Computed values

At the r²SCAN level, Sc6SbSe3 (space group P21/m) shows a density of 4.66 g cm⁻³, a decomposition energy (negative if stable) of 94 meV atom⁻¹, an energy of cohesion of 4.71 eV per atom and a DOS(E_F) of 0.61 per eV per atom.

According to r²SCAN+U, Ra2Mn(OH)6 (space group P21/c) has a density of 5.83 g cm⁻³ and a decomposition energy (negative if stable) of -19 meV atom⁻¹.

At the r²SCAN level, Cr5Si (space group Cmmm, no. 65) shows a density of 6.49 g cm⁻³, a decomposition energy (negative if stable) of 46 meV atom⁻¹ and a DOS(E_F) of 0.77 per eV per atom.

According to r²SCAN, Sc5As2 (space group C2/c, no. 15) has a density of 4.15 g cm⁻³, a decomposition energy (negative if stable) of 38 meV atom⁻¹, an energy of cohesion of 4.61 eV per atom and a DOS(E_F) of 0.80 per eV per atom.

At the r²SCAN+rVV10 level, Ga2Te2Se (space group Cc) shows a density of 5.36 g cm⁻³, a decomposition energy (negative if stable) of 9 meV atom⁻¹ and an energy of cohesion of 3.24 eV per atom.

At the r²SCAN level, TaCuO3 (space group C2/m, no. 12) shows a density of 7.07 g cm⁻³, a decomposition energy (negative if stable) of 42 meV atom⁻¹ and an energy of cohesion of 6.35 eV per atom.

At the r²SCAN+rVV10 level, chalcopyrite Ga2SbAs shows a density of 5.51 g cm⁻³, a decomposition energy (negative if stable) of 17 meV atom⁻¹ and an energy of cohesion of 3.29 eV per atom.

At the r²SCAN+rVV10 level, Mo3S3Br (space group R-3) shows a density of 5.66 g cm⁻³, a decomposition energy (negative if stable) of 13 meV atom⁻¹ and an energy of cohesion of 4.91 eV per atom.

According to r²SCAN, CrB-type GaSc has a density of 4.78 g cm⁻³, a decomposition energy (negative if stable) of -35 meV atom⁻¹, an energy of cohesion of 4.11 eV per atom and a DOS(E_F) of 0.66 per eV per atom.

At the r²SCAN level, Al3Sr3N5 (space group P-1, no. 2) shows a density of 4.27 g cm⁻³, a decomposition energy (negative if stable) of -3 meV atom⁻¹ and an energy of cohesion of 4.94 eV per atom.

According to r²SCAN, HgP (space group Pa-3, no. 205) has a density of 8.52 g cm⁻³, a decomposition energy (negative if stable) of 83 meV atom⁻¹ and an energy of cohesion of 1.85 eV per atom.

At the r²SCAN level, Pr6P5 (space group C2/m) shows a density of 5.29 g cm⁻³, a decomposition energy (negative if stable) of -14 meV atom⁻¹ and a DOS(E_F) of 0.42 per eV per atom.

According to r²SCAN+rVV10, BaSi7P10 (space group P1, no. 1) has a density of 2.91 g cm⁻³, a decomposition energy (negative if stable) of -42 meV atom⁻¹ and an energy of cohesion of 4.34 eV per atom.

At the r²SCAN level, NiLaC2 (space group Amm2, no. 38) shows a density of 6.62 g cm⁻³, a decomposition energy (negative if stable) of -33 meV atom⁻¹, an energy of cohesion of 6.29 eV per atom and a DOS(E_F) of 0.50 per eV per atom.

According to r²SCAN, Co9CeGe4 (space group I4/mcm, no. 140) has a density of 8.63 g cm⁻³, a decomposition energy (negative if stable) of 31 meV atom⁻¹, an energy of cohesion of 4.62 eV per atom and a DOS(E_F) of 0.68 per eV per atom.

According to r²SCAN+U, V2Zn4O9 (space group P21, no. 4) has a density of 4.67 g cm⁻³ and a decomposition energy (negative if stable) of 8 meV atom⁻¹.

According to r²SCAN+rVV10, SnSb4Se5S2 (space group P-3m1) has a density of 5.61 g cm⁻³ and an energy of cohesion of 3.16 eV per atom.

At the r²SCAN+rVV10 level, Hg2CsI5 (space group P21/m, no. 11) shows a density of 5.76 g cm⁻³, a decomposition energy (negative if stable) of 4 meV atom⁻¹ and an energy of cohesion of 1.90 eV per atom.

At the r²SCAN level, Ru3Zr2Y (space group P4/mmm, no. 123) shows a density of 8.80 g cm⁻³, a decomposition energy (negative if stable) of -6 meV atom⁻¹, an energy of cohesion of 6.35 eV per atom and a DOS(E_F) of 0.31 per eV per atom.

At the r²SCAN level, NiCoMg (space group Cmcm, no. 63) shows a density of 6.01 g cm⁻³, a decomposition energy (negative if stable) of 33 meV atom⁻¹, an energy of cohesion of 3.75 eV per atom and a DOS(E_F) of 0.55 per eV per atom.

According to r²SCAN, LuPt (space group Pnma) has a density of 14.85 g cm⁻³, a decomposition energy (negative if stable) of -84 meV atom⁻¹, an energy of cohesion of 6.39 eV per atom and a DOS(E_F) of 0.52 per eV per atom.

According to r²SCAN, TiW2Re (space group Immm) has a density of 16.12 g cm⁻³, a decomposition energy (negative if stable) of 28 meV atom⁻¹, an energy of cohesion of 7.28 eV per atom and a DOS(E_F) of 0.45 per eV per atom.

According to r²SCAN+rVV10, Pb4Zr3TeO13 (space group R3m) has a density of 7.78 g cm⁻³, a decomposition energy (negative if stable) of 4 meV atom⁻¹ and an energy of cohesion of 5.71 eV per atom.

According to r²SCAN, VCa2O4 (space group I4/mmm, no. 139) has a density of 3.92 g cm⁻³, a decomposition energy (negative if stable) of 17 meV atom⁻¹, an energy of cohesion of 5.94 eV per atom and a DOS(E_F) of 0.24 per eV per atom.